DFT results

Calculations on a neutral Ba-on-In antisite in Ba2OsInO6 (Fm-3m) (40-atom cell) with r²SCAN (remark: not the ground state) yield a net spin moment of the cell of 11 μB and a largest spin moment on one atom of 1.580 μB.
Calculations on In_Re in Nb2 Re1 Se8 W1 (Pmm2, #25) (1 in 4) with r²SCAN (remark: doubtful) yield a net spin moment of the cell of 6.966 μB.
Calculations on neutral V_O (next to 1 Si and 2 Ti) in Hf1 O8 Si1 Ti2 (P2, #3) (24-atom cell) with GGA-PBEsol yield a net spin moment of the cell of 2 μB and a largest spin moment on one atom of 0.561 μB.
Calculations on a neutral Si vacancy in SnGe3Si2N8 (R-3m) (56-atom cell) with r²SCAN (remark: doubtful: the moment doesn't fit the electron count, so bands are partly filled on this k-mesh) yield a net spin moment of the cell of 3.863 μB and a largest spin moment on one atom of 0.564 μB.
With r2SCAN+rVV10, we obtain for Sn substituting for Bi in KP2BiSe6 (P21) (1 in 4) a net spin moment of the cell of 1 μB and a largest spin moment on one atom of 0.157 μB.
With r²SCAN, we obtain for Mo substituting for Cd in CdCN2 (R-3m) (1 in 8) (remark: doubtful: the moment doesn't fit the electron count, so bands are partly filled on this k-mesh) a net spin moment of the cell of 2.156 μB and a largest spin moment on one atom of 1.764 μB.
With GGA-PBEsol, we obtain for Ca_Na in Ba2 H6 Li1 Na1 (P4/mmm, #123) (1 in 4) (remark: doubtful) a net spin moment of the cell of 0.184 μB and a largest spin moment on one atom of 0.011 μB.
With TM, we obtain for a neutral Al vacancy (site 2 of 8) in Al8N7P (Cm) (32-atom cell) (remark: doubtful) a net spin moment of the cell of 0.193 μB and a largest spin moment on one atom of 0.015 μB.